Simulation summary

barium manganate(V) (R-3m), (0001)-oriented surface, Ba-terminated, with 3 O beneath, from the bulk band edges by HSE06 hybrid DFT => ionization energy 4.55 eV
HTT lanthanum cuprate, (001)-oriented surface, O-terminated, with La beneath, from the bulk band edges by r2SCAN meta-GGA => ionization energy 4.15 eV
PrVO3 (P21/c), (10-1)-oriented surface, terminated by 2 O, with O beneath, from the bulk band edges by HSE06 hybrid DFT (remark: 4f levels left out) => ionization energy 4.76 eV
CaGe2O5 (P-1), (110)-oriented surface, terminated by 2 O, with O beneath, from the bulk band edges by r2SCAN meta-GGA => ionization energy 7.21 eV
ordered Hg0.25Cd0.75Te (P-43m), (110)-oriented surface, Cd2Te2-terminated, with HgCdTe2 beneath, from the bulk band edges by HSE06 hybrid DFT => ionization energy 5.58 eV
CdZn2O3 (Cc), (33-1)-oriented surface, O-terminated, with CdZn2O beneath, from the bulk band edges by r2SCAN meta-GGA => ionization energy 6.01 eV
Ba2ZnF6 (I4/mmm), (101)-oriented surface, terminated by a half layer of F, with Ba beneath, from the bulk band edges by r2SCAN meta-GGA => ionization energy 7.08 eV
rock-salt sodium chloride, (210)-oriented surface, NaCl-terminated, with NaCl beneath, from the bulk band edges by r2SCAN meta-GGA => ionization energy 7.03 eV; vs measured: NaCl (Fm-3m): ionisation energy 9 eV
ZnInF3 (Cmcm), (010)-oriented surface, In-terminated, with 2 F beneath, from the bulk band edges by HSE06 hybrid DFT => ionization energy 4.48 eV
gallium vanadate (I-4), (112)-oriented surface, O-terminated, with GaV beneath, from the bulk band edges by r2SCAN meta-GGA => ionization energy 9.13 eV
C14H16Ag2F6N6O8S2 (C2/m), (100)-oriented surface, terminated by 2 H, with 2 C and ON2 beneath, from the bulk band edges by HSE06 hybrid DFT => ionization energy 5.00 eV
SrBi2O4 (C2/m), (60-1)-oriented surface, Bi-terminated, with O (out of 4 O), a half layer of O, Bi, Sr, Bi, a half layer of O, 3 O (out of 4 O), Bi and Sr beneath, from the bulk band edges by HSE06 hybrid DFT => ionization energy 5.53 eV
hexagonal WSi2 (P6222), (10-11) surface, ending in Si over WSi, from the bulk band edges by r2SCAN meta-GGA => ionization energy 4.50 eV
Ba2LaNbO6 (C2/m), (11-1) surface, ending in O over LaNbO2, from the bulk band edges by r2SCAN meta-GGA => ionization energy 5.26 eV
CuV3O8 (P-1), (001) surface, ending in half a plane of Cu over O, from the bulk band edges by r2SCAN meta-GGA => ionization energy 6.47 eV
ZnBe2S3 (Fdd2), (010)-oriented surface, ZnBeS2-terminated, with S beneath, from the bulk band edges by HSE06 hybrid DFT => ionization energy 6.83 eV